First-principles data

At the HSE06 level, a complex of a substitutional Mg impurity at the Hf site and a substitutional Mg impurity at the Hf site in HfO2 [Pca21] (remark: the host may rearrange around Mg_Hf–Mg_Hf(0); the host may rearrange around Mg_Hf(0)) shows a complex binding energy ((Mg_Hf–Mg_Hf) (q = 0) formed from Mg_Hf (q = 0) + Mg_Hf (q = 0), positive if bound) of 1.49 eV.